Calculated properties

Task: estimate the sX-LDA result for substitutional P on the Cu site (P_Cu) in delafossite CuAlO2 (R-3m, No. 166) (1 in 13).
Answer: calculated gap between the highest occupied and lowest unoccupied levels 1.610 eV, total spin moment per cell 2 μ_B and largest atomic spin magnetic moment 0.566 μ_B

Task: estimate the SCAN+rVV10 result for substitutional Pb on the Si site (Pb_Si) in bridgmanite (MgSiO3) (25% Pb).
Answer: calculated gap between the highest occupied and lowest unoccupied levels 2.420 eV

Task: estimate the DFT-PBEsol result for Ga substituting for Ge in MnGeO3 (C2/c) (1 in 8) (remark: not the ground state).
Answer: calculated gap between the highest occupied and lowest unoccupied levels 0.000 eV

Task: estimate the hybrid DFT (HSE06) result for monoclinic Ga4 In4 P5 Sb2 Si1 (Cm, No. 8) (close pair).
Answer: calculated gap between the highest occupied and lowest unoccupied levels 0.000 eV

Q: What does DD-RSH-CAM give for substitutional I on the Se site (I_Se) in trigonal Ba2 O2 Se1 Te1 Zn2 (P3m1, No. 156) (1 in 4)?
A: The calculated gap between the highest occupied and lowest unoccupied levels is 0.000 eV.

Q: What does DD-RSH-CAM give for substitutional As on the Ge site (As_Ge) in monoclinic Ge1 O5 Y2 (C2/c, No. 15) (1 in 4)?
A: The calculated gap between the highest occupied and lowest unoccupied levels is 3.850 eV, the total spin moment per cell is 1 μ_B and the largest atomic spin magnetic moment is 0.261 μ_B.

Task: estimate the hybrid DFT (HSE06) result for substitutional Ag on the W site (Ag_W) in h-WO3 (P6/mmm, No. 191) (1 in 6) (remark: doubtful: a hybrid seldom loses a moment, so this one has probably kept a false state from its start).
Answer: calculated gap between the highest occupied and lowest unoccupied levels 0.000 eV, total spin moment per cell 0.000 μ_B and largest atomic spin magnetic moment 0.167 μ_B

Task: estimate the DFT (r2SCAN) result for a neutral Pb vacancy (V_Pb) (site 2 of 3) in rhombohedral Pb3 S1 Se3 Sn1 (R3m, No. 160) (32-atom cell).
Answer: calculated gap between the highest occupied and lowest unoccupied levels 0.176 eV

Q: What does LC-ωPBE give for substitutional O on the F site (O_F) (2-fold site) in orthorhombic rubidium potassium aluminum fluoride RbKAlF5 (Pmmm, No. 47) (1 in 20)?
A: The calculated gap between the highest occupied and lowest unoccupied levels is 9.763 eV, the total spin moment per cell is 1 μ_B and the largest atomic spin magnetic moment is 0.818 μ_B.

Task: estimate the hybrid DFT (HSE06) result for substitutional S on the N site (S_N) in tetragonal Ga2 Ge1 Mg1 N4 (I-42m, No. 121) (25% S).
Answer: calculated gap between the highest occupied and lowest unoccupied levels 0.000 eV

Q: What does B3PW91 give for substitutional As on the Se site (As_Se) in hexagonal potassium copper selenide KCuSe (P63/mmc, No. 194) (1 in 8)?
A: The calculated gap between the highest occupied and lowest unoccupied levels is 0.000 eV.

Q: What does r2SCAN+rVV10 give for substitutional Mn on the Cu site (Mn_Cu) in tetragonal Cd1 Cu2 Ge1 Te4 (I-42m, No. 121) (1 in 8) (remark: doubtful: the moment doesn't fit the electron count, so bands are partly filled on this k-mesh)?
A: The calculated gap between the highest occupied and lowest unoccupied levels is 0.000 eV.